Calculations on cubic Cu1 O4 Tc1 (#215) with r2SCAN+U+rVV10 yield an atomic volume of 13.0 Å³/atom.

Calculations on triclinic Be2 Ge1 O4 (#2) with DFT-r2SCAN yield an incompressibility of 170 GPa.

With a fit to the RPA's screening (on r2SCAN's bands), we obtain for Mg5Sn2Se3I8 (P-3m1) a screening wave vector of 1.14 Å⁻¹.

With DFT-r2SCAN, we obtain for tetragonal zinc metaborate (#122) a theoretical VBM–CBM gap of 4.32 eV.

With DFT-HSE06, we obtain for orthorhombic K6 S2 Te1 (#71) an E_f of -1.13 eV atom⁻¹.

With DFT-r2SCAN, we obtain for monoclinic Cu3 Fe2 Ir1 O6 (#12) a crystallographic density D_x of 7.13 g/cc, an E_hull (compound itself excluded from the hull) of 76 meV atom⁻¹ and a cohesive energy per atom of 4.78 eV atom⁻¹.

With DFT-r2SCAN, we obtain for monoclinic Lu1 O4 Pu1 (#12) a net spin moment of 0.50 μ_B/atom.

With r2SCAN+D4, we obtain for trigonal neodymium dioxymonocyanamide (#164) an incompressibility of 119 GPa.

Calculations on RbKSn2O3 (P213) with the study of doping limits (r2SCAN+rVV10, against HSE06's band edges) yield a p-type Fermi-level pinning energy above the valence-band maximum of -1.02 eV and an n-type doping limit below the conduction band minimum of 0.15 eV.

Calculations on orthorhombic Cu3 Mn2 Rb6 S8 Se4 Ta1 (#70) with DFT-r2SCAN yield an atomic volume of 28.2 Å³/atom.

Calculations on trigonal Al7 As9 Ga2 (#157) with DFT-HSE06 yield a theoretical VBM–CBM gap of 2.06 eV.

Calculations on CuMnCrO4 (P4122) with r2SCAN+U yield a crystallographic density D_x of 5.41 g/cc.

Calculations on the (110) surface of HfMo (Pm-3m) with DFT-r2SCAN yield a surface energy per unit area of 2.13 J m-2.

Calculations on the (0001) surface of NaYPt6Ag2B2 (P6/mmm) (slab: large) with DFT-r2SCAN yield a r2SCAN-calculated hydrogen adsorption energy ΔE_H of -0.39 eV, a r2SCAN-calculated sulfur adsorption energy ΔE_S of -1.29 eV and a r2SCAN adsorption energy of H relative to that of S of 0.90 eV.

With DFT-r2SCAN, we obtain for Gd4Bi2O9 (I4/m) a crystallographic density D_x of 7.54 g/cc, an E_hull (compound itself excluded from the hull) of 26 meV atom⁻¹ and a cohesive energy per atom of 5.99 eV atom⁻¹.

Calculations on tetragonal Fe1 Re2 (#139) with DFT-r2SCAN yield a net spin moment of 1.10 μ_B/atom.